DFT results

[HSE06 on r²SCAN+rVV10 geometries] Pr:ZrO₂ in the antipolar Pbca phase, 6.25 cation% Pr, with compensating V_O on 1.56% of O sites, fully relaxed Zr₃₀Pr₂O₆₃ supercell, one special quasi-random structure (remark: not checked against measurements; 4f levels left out): highest occupied state relative to that of the ferroelectric Pca2_1 phase (anion alignment) = -0.07 eV, conduction-band offset relative to the polar Pca21 phase (anion-aligned) = 0.05 eV
[HSE06 on r²SCAN+rVV10 geometries] orthorhombic antipolar HfO₂ (space group No. 61, Pbca) containing aluminum on 12.5% and tungsten on 6.25% of its cation sites, fully relaxed Hf₂₆Al₄W₂O₆₄ supercell, one special quasi-random structure (remark: not checked against measurements): highest occupied state relative to that of the ferroelectric Pca2_1 phase (anion alignment) = 0.05 eV, conduction-band offset relative to the polar Pca21 phase (anion-aligned) = 0.02 eV
[HSE06 on r²SCAN+rVV10 geometries] antipolar orthorhombic (Pbca) Hf0.5Zr0.5O2 with Mg on 3.12% of the cation sites and Ta on 6.25% of the cation sites, stress-free, one quasi-random Zr15Hf14Ta2MgO64 cell (remark: not checked against measurements): highest occupied state relative to that of the ferroelectric Pca2_1 phase (anion alignment) = -0.07 eV, conduction-band offset relative to the polar Pca21 phase (anion-aligned) = -0.08 eV
[HSE06 on r²SCAN+rVV10 geometries] t-phase ZrO₂ (space group P42/nmc) with 3.12 cation% Sr and 6.25 cation% Ta, fully relaxed Zr₂₉Ta₂SrO₆₄ supercell, one special quasi-random structure (remark: not checked against measurements): highest occupied state relative to that of the ferroelectric Pca2_1 phase (anion alignment) = -0.13 eV, conduction-band offset relative to the polar Pca21 phase (anion-aligned) = 0.14 eV
[HSE06 on r²SCAN+rVV10 geometries] tetragonal (P42/nmc) ZrO2 with Mg on 3.12% of the cation sites, compensating vacancies on 1.56% of the O sites and uncompensated vacancies on 3.12% of the O sites, stress-free, one quasi-random Zr31MgO61 cell (remark: not checked against measurements): highest occupied state relative to that of the ferroelectric Pca2_1 phase (anion alignment) = 0.63 eV, conduction-band offset relative to the polar Pca21 phase (anion-aligned) = 0.07 eV
[HSE06 on r²SCAN+rVV10 geometries] P21/c HfO₂ with N and F substituting for 3.12% and 3.12% of the anions respectively, relaxed lattice, Hf₃₂O₆₀N₂F₂ simulation cell (remark: not checked against measurements): highest occupied state relative to that of the ferroelectric Pca2_1 phase (anion alignment) = 0.00 eV, conduction-band offset relative to the polar Pca21 phase (anion-aligned) = -0.31 eV
[HSE06 on r²SCAN+rVV10 geometries] orthorhombic antipolar HfO₂ (space group No. 61, Pbca) containing scandium on 6.25% and molybdenum on 3.12% of its cation sites, fully relaxed Hf₂₉Sc₂MoO₆₄ supercell, one special quasi-random structure (remark: not checked against measurements): highest occupied state relative to that of the ferroelectric Pca2_1 phase (anion alignment) = -0.13 eV, conduction-band offset relative to the polar Pca21 phase (anion-aligned) = -0.08 eV
[HSE06 on r²SCAN+rVV10 geometries] Na:Hf₀.₅Zr₀.₅O₂ in the antipolar Pbca phase, 6.25 cation% Na, with compensating V_O on 4.69% of O sites, fully relaxed Hf₁₅Zr₁₅Na₂O₆₁ supercell, one special quasi-random structure (remark: not checked against measurements): highest occupied state relative to that of the ferroelectric Pca2_1 phase (anion alignment) = -0.25 eV, conduction-band offset relative to the polar Pca21 phase (anion-aligned) = -0.18 eV
[HSE06 on r²SCAN+rVV10 geometries] (La, W) co-doped monoclinic ZrO₂ (P21/c) with 6.25% La and 3.12% W on the cation sites, fully relaxed Zr₂₉La₂WO₆₄ supercell, one special quasi-random structure (remark: not checked against measurements): highest occupied state relative to that of the ferroelectric Pca2_1 phase (anion alignment) = -0.02 eV, conduction-band offset relative to the polar Pca21 phase (anion-aligned) = -0.06 eV
[HSE06 on r²SCAN+rVV10 geometries] non-polar orthorhombic (Pbcn) HfO2 with Sc on 3.12% of the cation sites and V on 3.12% of the cation sites, stress-free, one quasi-random Hf30ScVO64 cell (remark: not checked against measurements): highest occupied state relative to that of the ferroelectric Pca2_1 phase (anion alignment) = -0.38 eV, conduction-band offset relative to the polar Pca21 phase (anion-aligned) = 0.22 eV
[HSE06 on r²SCAN+rVV10 geometries] (Ge, Ti) co-doped monoclinic Hf₀.₅Zr₀.₅O₂ (P21/c) with 6.25% Ge and 6.25% Ti on the cation sites, fully relaxed Hf₁₄Zr₁₄Ge₂Ti₂O₆₄ supercell, one special quasi-random structure (remark: not checked against measurements): highest occupied state relative to that of the ferroelectric Pca2_1 phase (anion alignment) = 0.07 eV, conduction-band offset relative to the polar Pca21 phase (anion-aligned) = 0.06 eV
[HSE06 on r²SCAN+rVV10 geometries] non-polar orthorhombic (Pbcn) Hf0.75Zr0.25O2 with Mg on 3.12% of the cation sites and compensating vacancies on 1.56% of the O sites, stress-free, one quasi-random Hf23Zr8MgO63 cell (remark: not checked against measurements): highest occupied state relative to that of the ferroelectric Pca2_1 phase (anion alignment) = -0.33 eV, conduction-band offset relative to the polar Pca21 phase (anion-aligned) = -0.03 eV